First-principles data

Cu4Pt2Co in Immm, no. 71 | PBEsol | magnetic moment: 0.29 μB/atom
Pd4Mn in I4/m, no. 87, (001) surface, 3.9 Å thick layer | HLE17 (remark: not the ground state) | magnetic moment: 1.04 μB/atom
RhNiF6 in R-3, no. 148, (10-10) surface, 5.7 Å thick layer | r2SCAN+rVV10 | magnetic moment: 0.38 μB/atom
TlCo2Se2 in I4/mmm, no. 139, (101) surface, 7.3 Å thick layer | PBEsol | magnetic moment: 0.00 μB/atom
trirutile-type NiSb2O6, (100) surface, 9.3 Å thick layer | HISS | magnetic moment: 0.22 μB/atom
Pt5Co in P4/mmm, no. 123 | PBEsol | magnetic moment: 0.47 μB/atom
RuFeBa3O8 in R3m, no. 160 | PBEsol | magnetic moment: 0.37 μB/atom
Ba2CaFeO6 in Fm-3m, (110) surface, 8.7 Å film | r²SCAN | magnetic moment: 0.40 μB/atom
Cu5Co2 in C2/m, no. 12 | vdW-DF-cx | magnetic moment: 0.42 μB/atom
IrFeRuSi in F-43m, no. 216 | vdW-DF-cx | magnetic moment: 1.03 μB/atom
NiPdCo3Fe5 in P4mm, no. 99 | HISS | magnetic moment: 2.27 μB/atom
Cs2VCl4Br2 in I4/mmm, (101) surface, 11.9 Å film | HSE12s | magnetic moment: 0.11 μB/atom
Cu5NiPt2 in R3m, no. 160, (11-20) surface, 6.6 Å thick layer | PBEsol | magnetic moment: 0.11 μB/atom
PrCd2 in P6/mmm, (10-10) surface, 8.8 Å film | r²SCAN | magnetic moment: 1.02 μB/atom
NiNaO2 in P21/c, no. 14, (010) surface, 4.5 Å thick layer | r²SCAN | magnetic moment: 0.25 μB/atom
PuB12 in Fm-3m, no. 225, (001) surface, 11.1 Å thick layer | r²SCAN | magnetic moment: 0.42 μB/atom